Simulation summary

According to DD-r2SCAN, a nitrogen-on-oxygen substitution in monoclinic zirconia (at the O site with 3 Zr neighbors (average distance 2.09 Å), spin moment 1 μB in the +4 charge state and 0 μB in the +3 charge state, with the +3 charge state in a metastable structure) (remark: it has rearranged away from the named sites; one charge is never the lowest (negative U)) has a total mass-weighted distortion ΔQ (+4/+3) of 2.79 amu^½ Å and a largest single-atom relaxation between charge states +4 and +3 of 0.33 angstrom.

According to DLPNO-CCSD(T)/CBS//B3LYP-D4 plus ωB97M-V/SMD solvation, the cleavage of the Si–Si bond in the Si cluster model Si(OH)₃-SiH₂F by HF in water (1 M etchant, 3 more waters treated explicitly, associative channel) (remark: this method missed its lab check) has a largest free energy barrier at 25 °C measured from the reactants or any preceding minimum of 88.5 kJ mol⁻¹ and a decadic logarithm of the Eyring–Polanyi rate per bond in s⁻¹ at 25 °C with etchant at 1 mol dm⁻³ of -2.7.

At the RPBE//rev-vdW-DF2 level, SiF₃I* dissociation to SiF₂I* + F* over Si-terminated HfSi(210) (lattice constants b < c < a) (remark: only an estimate, as no saddle converged) shows an activation energy (Ea) relative to the adsorbed reactant state of 0.72 eV and a transition-state level on the energy profile, with the gas-phase reactant as zero of 0.65 eV.

At the DFT-HSE06 level, a beryllium-on-zinc substitution in zinc blende ZnS shows an only thermodynamically stable charge state of 0.00 e.

According to TASK, a missing O atom with added N near the SiO₂/Si(001) interface (model 2) (at a depth of 0.8 Å in the Si from interface 1) (remark: one site in one model; shallow levels aren't counted; includes a wider rearrangement of the stack; its depth differs with its charge) has an energetically favored charge state with EF at the VBM of silicon of 1 e and a most stable charge state for a Fermi level at the Si conduction-band edge of -1 e.

At the r2SCAN on HSE06 geometries level, Rh on Si's site in beta-Si3N4 (space group P63/m) (charge -2, spin 3/2, about Cs symmetry, nucleus: N with 2 Si at 1.64 Å and 1 Rh at 2.04 Å, 2.04 Å from the atom with the most spin, mean of 2 alike) (remark: in a test radical the isotropic part was over 25% off the all-electron value) shows an isotropic part of the nitrogen-14 hyperfine tensor of 7.13 MHz and a ¹⁴N dipolar HFCC A_dip (A∥ = A_iso + 2A_dip) of 1.57 MHz.

According to r2SCAN ΔSCF, an In atom (with a share of the trapped electrons; neighbours O at 2.13, 2.14, 2.14, 2.19 and 2.38 Å; nearest metal Zn at 2.88 Å; 2.39 Å from the defect) at an O vacancy holding one H (charge -1; as H on metal; the missing O was bonded to 2 In, 1 Ga and 1 Zn; nearest metals In at 1.7 Å, Ga at 2.0 Å, In at 2.4 Å, Zn at 2.7 Å and Zn at 3.4 Å) in amorphous InGaZnO4 of low density (4.75 g/cm³) (remark: not checked against measurements; a learned potential made the glass; it may ionize in a larger cell; metals trap two of the electrons, and in HSE06 such forms are almost never as stable as charge +1; without the cell's charged background, about 0.2 eV higher per unit of positive charge) has an In 3d binding energy relative to the average for indium in the defect-free film of -0.51 eV.

According to r2SCAN molecular dynamics, the recoil ejection of AlBr2 from the surface of surface obtained by adding 4.8 Br atoms per nm² to bare Al(111) (Al at z_top − 0.98 Å (z_top = highest atom), AlBr₂ kicked as one unit along the outward normal, bonded to the surface via 1 Al-Al and 1 Al-Br, A = 0.83 nm², T = 0 K) (remark: not checked against measurements) has an est. post-escape outward K.E. of AlBr₃ (recoil energy 4.764 eV) of 0.04 eV.

At the r2SCAN with a full core hole level, an O atom (neighbours Ga at 1.78 Å (which has 4 O), Ga at 1.80 Å (4 O); 3.77 Å from the defect) at an O vacancy (charge 0; the missing O was bonded to 1 In and 2 Ga; nearest metals Ga at 1.4 Å, Ga at 1.5 Å, In at 3.3 Å, In at 3.4 Å and Ga at 3.5 Å) in amorphous In-Ga-Zn oxide (In:Ga:Zn = 1:2:1) (1 eV broadening, energy scale calibrated to ZnO's measured peak) (remark: such values missed their lab check; a learned potential made the glass; includes a lasting rearrangement of the glass) shows an O K-edge onset energy (σ = 0.25 Mb) of 531.76 eV, an O K-edge XAS centroid (528–548 eV) of 538.67 eV, a X-ray absorption peak energy Ep (O K edge, 1st of 4 peaks) of 534.3 eV, an E_peak (O K-edge XAS, 2nd of 4 peaks) of 537.9 eV, an O K-edge XANES peak position (peak 3 of 4) of 544.5 eV and an oxygen K-edge absorption peak energy (4th of 4 peaks) of 547.1 eV.

At the DD-PBE0 on HSE06 geometries level, a vacancy on the gallium sublattice adjacent to an indium-on-gallium substitution in α-gallium nitride (charge -1, spin 1, about Cs symmetry, nucleus: Ga with 4 N at 1.92 to 1.96 Å, 1.92 Å from the atom with the most spin, mean of 2 alike) shows a ⁶⁹Ga quadrupole coupling constant of 13.1 MHz and an integrated spin magnetization in the atom's Voronoi volume of -0.005 electrons.

According to RPBE//rev-vdW-DF2, the reaction Ni(CH2CHCH2)(Cp)* → Ni(CH2CCH2)(Cp)* + H* on Ni-terminated δ-Ni2Si(100) (axes b < a < c) precovered with 4.8 I per nm² (lateral cell area: 1.05 nm²) (remark: the barrier may be too high, as the path starts above the reactants' lowest state; the layer rearranges into a higher form than its reference, and a lower one may exist; a lower path may have been missed; any barrier to entering the layer is left out) has a transition-state level on the energy profile, with the gas-phase reactant as zero of 1.98 eV.

At the DD-PBE0 + transition-state theory with r2SCAN prefactors level, F_O in amorphous In-Zn oxide (In:Zn = 1:5) (site-averaged) (remark: a learned potential made the glass; not checked against measurements; a lower hop is often missed; one hop doesn't show how mobile it is) shows a log10 of the lowest-barrier hop rate per second, charge +1, F moving to another site, at 100 °C of -9.1, a log10 of the lowest-barrier hop rate per second, charge +1, F moving to another site, at 250 °C of -2.8 and a log10 of the lowest-barrier hop rate per second, charge +1, F moving to another site, at 400 °C of 0.7.

At the harmonic transition-state theory on rev-vdW-DF2 level, the reaction Ir(EtCp)(chd)* → Ir(cyclo[C(CH2CH2)CHCHCHCH])(chd)* + H* on Ir(100) (chd: 1,3-cyclohexadiene) (remark: this method missed its lab check on barriers; an adsorbate's ring lies on the surface, and has nearly left its metal) shows a 300 °C reverse rate constant per site at unit coverages, log10(k/s⁻¹) of -26.6.

According to HSE06 on r2SCAN geometries, a Ga atom (bonded to 5 O; 3.71 Å from the defect) at an O vacancy (charge 0; the missing O was bonded to 1 In and 2 Ga; nearest metals In at 1.7 Å, Ga at 1.8 Å, Ga at 2.8 Å, Ga at 3.1 Å and In at 3.3 Å) in amorphous In-Ga oxide (In:Ga = 1:2) (remark: such values missed their lab check; a learned potential made the glass; includes a lasting rearrangement of the glass) has a ⁷¹Ga C_Q of 25.7 MHz.

According to rev-vdW-DF2, the sublimation In2(tBu)4(C2H6NO)2(s) → In2(tBu)4(C2H6NO)2(g) (C2H6NO has SMILES CN(C)[O-]) (hypothetical molecular crystal isostructural with its gallium counterpart, space group P-1, 2 formula units per primitive cell) (remark: this method missed its lab check on differences between like compounds; the real compound may be bridged, and far less volatile; this functional's sublimation energies depend on the pseudopotentials) has a magnitude of the static lattice energy (vibrations neglected) of 142.9 kJ mol⁻¹, a latent heat of sublimation at 298 K, estimated by subtracting 2RT from the static energy of 137.9 kJ mol⁻¹, a cohesive energy of the crystal relative to unrelaxed molecules of 146.0 kJ mol⁻¹ and a ΔE_intra (crystal conformation → relaxed gas-phase conformation) of -3.1 kJ mol⁻¹.

According to RPBE on rescaled r2SCAN geometries, interstitial I in Pt (space group Fm-3m) (under 1 bar of I2, if no compound forms) (remark: not checked against measurements; run without spin, though r2SCAN would give the crystal moments; the small cell strains the interstitial, raising its energy) has a base-10 logarithm of the solid solubility of iodine at 100 °C in atoms per matrix atom of -100.8, a base-10 logarithm of the solid solubility of iodine at 400 °C in atoms per matrix atom of -57.8 and a base-10 logarithm of the solid solubility of iodine at 800 °C in atoms per matrix atom of -37.8.

At the r2SCAN on HSE06 geometries level, a phosphorus-on-silicon substitution adjacent to a phosphorus-on-silicon substitution in hafnon (hafnium silicate) (charge -1, spin 1/2, about C1 symmetry, nucleus: O with 1 P at 1.74 Å and 2 Hf at 2.15 to 2.24 Å, 1.74 Å from the atom with the most spin) (remark: this charge is never the stable one) shows a ¹⁷O CQ of -5.63 MHz and an integrated spin magnetization in the atom's Voronoi volume of 0.070 electrons.

At the DD-PBE0 on HSE06 geometries level, a substitutional gold dopant in diamond-cubic germanium (at the measured lattice, charge 0, spin 1/2, about Cs symmetry, nucleus: Ge with 4 Ge at 2.45 Å, 4.0 Å from the atom with the most spin, mean of 2 alike) (remark: sensitive to the k-mesh) shows an integrated spin magnetization in the atom's Voronoi volume of 0.032 electrons.

According to DFT-r2SCAN, Cu₃Sn (space group #59) (D0a, axes ordered b < c < a, [100] tension with all other stress components relaxed to zero) has a transverse strain ε⊥ orthogonal to [010] and the load under an applied tensile strain of 10.6% of -4.8 %, a transverse strain ε⊥ orthogonal to [010] and the load under an applied tensile strain of 11.2% of -5.5 % and a transverse strain ε⊥ orthogonal to [010] and the load under an applied tensile strain of 12.5% of -6.7 %.

According to DD-RSH-CAM, a carbon-on-gallium substitution in ordered Ga₀.₇₅Al₀.₂₅P (space group #215) (alloy with an ordered atomic arrangement) (remark: this method missed its lab check) has a transition level (+/−) above Ev of 1.64 eV and a transition level (+/−) below Ec of 0.74 eV.

According to DFT-r2SCAN, an O atom (neighbours Ga at 1.80 Å (which has 4 O), Ga at 1.82 Å (4 O), In at 2.20 Å (6 O); 2.54 Å from the defect) at an O vacancy (charge +2; the missing O was bonded to 1 In and 2 Ga; nearest metals Ga at 2.6 Å, In at 2.7 Å, In at 2.9 Å, Ga at 2.9 Å and Ga at 3.5 Å) in a-InGaO (In:Ga = 2:1) (remark: such values missed their lab check; a learned potential made the glass; includes a lasting rearrangement of the glass) has an electric quadrupole coupling constant C_Q of the O-17 nucleus of 5.28 MHz and a η (EFG) of 0.29.

According to r2SCAN ΔSCF on r2SCAN+rVV10 geometries, a C atom (in a molecule with no bond to the surface; bonded to 2 H, N and C; one of 2 alike) of intact adsorbed trimethyl(pyrrolidino)silane on Ru(0001), with a full layer of H in fcc hollows (coverage 0.99 per nm²) (remark: not checked against measurements) has an initial-state part of the C 1s shift (relative to C bonded to 2 H, N and C in gaseous SiMe3(NC4H8), after adding the adsorbate-free surface's work function) of 0.57 eV.

According to DD-PBE0 on HSE06 geometries, the copper interstitial adjacent to a calcium-on-aluminum substitution in sapphire (alumina) (charge +2, spin 1, about C1 symmetry, nucleus: Cu with 6 O at 1.87 to 1.92 Å and 1 Al at 2.27 Å, part of the defect and with the most spin) (remark: transition-metal guests' couplings missed their lab check; the orbital term is left out, and may be large) has an axial hyperfine parameter b of copper-63 (A∥ = a_iso + 2b) of -9.45 MHz.

According to DD-r2SCAN, a rhodium-on-gallium substitution in zinc blende gallium arsenide (space group #216) (total magnetic moment 0 μB for q = +2 and 1 μB for q = +1) (remark: such values missed their lab check) has an energy released on relaxing charge state +2 from the equilibrium geometry of charge state +1 to its own of 0.13 eV, a mean number of phonons emitted (Huang–Rhys factor) on relaxing in charge state +2 from the charge +1 geometry of 9.6, an effective vibrational energy ħΩ of the charge +2 state along the +2/+1 configuration coordinate of 13 meV, an energy released on relaxing charge state +1 from the equilibrium geometry of charge state +2 to its own of 0.15 eV, a mean number of phonons emitted (Huang–Rhys factor) on relaxing in charge state +1 from the charge +2 geometry of 10 and an effective vibrational energy ħΩ of the charge +1 state along the +2/+1 configuration coordinate of 14 meV.